Calculated properties

We ran r²SCAN+rVV10 on SnMoS₄ [P6̄m2, #187] ([0001] axis strained uniaxially by +4.5%) and found that its lowest Γ-point phonon frequency excluding acoustic modes (imaginary reported as negative) is -43.49 cm⁻¹. When D023 ZrAl3 [I4/mmm] (at 4 GPa) is calculated with r²SCAN, the electronic density of states near the Fermi level (within about 0.2 eV) is 0.246 states/eV per atom and the melting temperature is 2121 K. In experiments on ZrAl3 (I4/mmm) at ambient pressure, the melting point is 1580 °C. When YInN₂ [Cm, #8] is calculated with GGA-PBEsol, the average Y-site bond length (6 nearest neighbors) is 2.385 Å. We ran SCAN on ZrMoN₂ [P3̄m1, #164] and found that its electronic density of states near the Fermi level (within about 0.2 eV) is 0.300 states/eV per atom. We ran GGA-PBEsol on AlGaZnO₄ [R3m, #160] and found that its ρ_calc is 5.186 g/cm^3, its mean distance to the closest neighbouring atom is 1.926 Å, its unit-cell parameter a is 3.124 Å, its cell parameter along the c axis is 25.70 Å and its average Al-site bond length (6 nearest neighbors) is 2.019 Å. When BaPbHf2O6 [Cm] is calculated with mBJ, the me* is 0.87 mₑ. When Pb2ScTaO6 [P4/mmm] is calculated with GGA-PBEsol (remark: doubtful), the hole effective mass (harmonic mean over directions) is 0.487 mₑ. When In₃Al₂BN₆ [P3m1, #156] is calculated with GGA-PBE, the me* is 0.12 mₑ. We ran GGA-PBEsol on GeSi7 [Pmm2] (at 4 GPa) and found that its theoretical direct band gap is 0.460 eV. When YNi2B2C [I4/mmm] (-1.5% biaxial strain in the (110) plane) is calculated with GGA-PBEsol, the unit-cell parameter a is 3.499 Å, the cell parameter along the c axis is 10.15 Å, the ρ_calc is 6.413 g/cm^3, the mean distance to the closest neighbouring atom is 1.830 Å, the minimum distance from Ni to its nearest neighbors is 2.042 Å and the largest Ni–ligand distance in the first coordination shell is 2.042 Å. Experimentally, unstrained YNi2B2C (I4/mmm) has a = 3.52 Å (approximate). We ran DFT-LDA on Li₄Mn₃NiO₈ [R3̄m, #166] (remark: not the ground state) and found that its theoretical bandgap energy is 0.0 eV. We ran LAK on PbSiCl6 [C2] and found that its hole effective mass (harmonic mean over directions) is 2.173 mₑ. We ran rev-vdW-DF2 on WTiS₂Se₂ [P3m1, #156] and found that its electronic density of states near the Fermi level (within about 0.2 eV) is 0.274 states/eV per atom, its Hill-averaged shear modulus GH is 28.13 GPa, its VRH Young's modulus is 70.81 GPa, its single-crystal elastic constant C11 is 166.8 GPa, its single-crystal elastic constant C12 is 51.26 GPa and its single-crystal elastic constant C13 is 10.93 GPa. When BiMn2VO7 [Cm] is calculated with MACE-MPA-0 (machine-learned potential), the Hill-averaged shear modulus GH is 30.01 GPa and the VRH Young's modulus is 81.26 GPa. We ran GGA-PBE on SnZn2O3 [P3m1] and found that its mean atomic volume is 14 Å³/atom. When Pb₂HfTiO₆ [Fm3̄m, #225] (under biaxial strain of -1.5% in the (001) plane) is calculated with GGA-PBEsol, the mean atomic volume is 13 Å³/atom. We ran GGA-PBE on Pb₂SSe [R3̄m, #166] (at p = 3 GPa) (remark: without LO-TO splitting) and found that its top zone-centre optical mode is 195 cm⁻¹. We ran GGA-PBEsol on TiMoN₂ [Pmm2, #25] (remark: without LO-TO splitting) and found that its top zone-centre optical mode is 629 cm⁻¹. We ran WC on ZrTiN2 [P4/mmm] (-2.4% biaxial strain in the (001) plane) and found that its lowest Γ-point phonon frequency excluding acoustic modes (imaginary reported as negative) is 231.4 cm⁻¹. We ran r²SCAN on Nb₂MoSi₆ [C222, #21] and found that its unit-cell parameter a is 4.716 Å, its length of lattice vector b is 8.255 Å, its cell parameter along the c axis is 6.532 Å, its ρ_calc is 5.881 g/cm^3, its mean distance to the closest neighbouring atom is 2.551 Å and its minimum distance from Nb to its nearest neighbors is 2.590 Å. When WSeTe [P6̄m2, #187] is calculated with rev-vdW-DF2, the mean atomic volume is 23 Å³/atom. When HfTiN2O [Cm] (+3.38% shear strain between [100] and [010]) is calculated with r²SCAN (remark: doubtful: the cells may differ in a second way, such as a distortion that only some of them made, so their differences needn't come from the stated change), the hole effective mass (harmonic mean over directions) is 0.891 mₑ. We ran GGA-PBE on NaLiNb2O6 [R3] (+0.5% biaxial strain in the (0001) plane) and found that its theoretical bandgap energy is 3.2 eV. When LaNdB8C4 [I4/mmm] is calculated with PET-OMat-S (machine-learned potential) (remark: not the ground state), the heat of formation is 0.0 eV atom⁻¹.